(100) Fe1 Hf6 Ni1 surface in I4/mmm, thickness t = 8.9 Å | PET-OMat-S (machine-learned potential) | surface energy 1.52 J/m2
KRhSe2 in R3m, (11-20) surface, 3.8 Å film | r2SCAN meta-GGA | work function 3.73 eV
(0001) Mo4 V1 surface in R-3m, thickness t = 17.9 Å | vdW-DF-cx | work function 3.55 eV
Fe1 Ni2 Rh8 Ru1 in Cm | r2SCAN meta-GGA | mean distance from Ru to its 12 nearest neighbours 2.656 Å | mean distance from Fe to its 12 nearest neighbours 2.655 Å
Ag2 Bi1 Sn1 Te4 in P2/m, W<sub>Bi</sub> center, 1/4 substitution | r2SCAN+SOC (remark: doubtful: it includes the strain energy of another functional's geometry) | substitution energy 1.90 eV
zinc-blende CdTe in F-43m, Si substituting for Te, 1 in 16 | DFT (PBEsol) | theoretical widest gap near the Fermi level 0.538 eV | theoretical gap between filled and empty levels 0.000 eV; vs experiment: undoped CdTe (F-43m): band gap = 1.56 eV (bulk)
(10-10) Al3 Nb2 Rh1 surface in P6<sub>3</sub>/mmc, thickness t = 9.0 Å | r2SCAN meta-GGA | density of states within about 0.2 eV of the Fermi level 0.470 states/eV per atom
As3 Ni4 Y2 Zn1 in C222, Au<sub>Ni</sub> center (site 2 of 3), 1/12 substitution | HSE06 hybrid DFT | substitution energy 1.03 eV
(001) Ag4 O4 Si1 surface in P4<sub>2</sub>/n, thickness t = 7.0 Å | HSE06 hybrid DFT | surface energy 0.66 J/m2
Br6 Cs1 Ge1 Sc1 in P312 | SG4 (remark: doubtful) | hole mass (harmonic mean over directions) 6.042 m_e
Ge3 Ni4 Y2 Zn1 in C222, Cu<sub>Ni</sub> center (site 2 of 3), 1/12 substitution | r2SCAN+rVV10 | density of states within about 0.4 eV of the Fermi level 0.598 states/eV per atom
As4 Ba4 Mn3 N2 Ni1 in P1 | MACE-MPA-0 (machine-learned potential) | elastic Debye temperature 244.3 K
Co1 Si1 Ti1 in P-62m, Mg<sub>Ti</sub> center, with 16.7% magnesium | r2SCAN meta-GGA | reflectance at 589 nm 55.39 % | refractive index at 589 nm 3.387 | extinction coefficient at 589 nm 3.335 | refractive index at 193 nm 1.938 | extinction coefficient at 193 nm 2.040
Co1 H6 La1 Sr1 in F-43m | PET-OMat-S (machine-learned potential) | volume 11.1 Å³/atom
(110) Al2 Co1 Cu1 Ru2 surface in P4/mmm, thickness t = 4.1 Å | DFT (PBEsol) | work function 4.68 eV
Al4 Co1 Ir1 Ni2 in R-3m | r2SCAN+rVV10 | density of states within about 0.4 eV of the Fermi level 0.355 states/eV per atom | spin polarisation near the Fermi level -17.26 % | largest spin moment on one atom 1.265 μB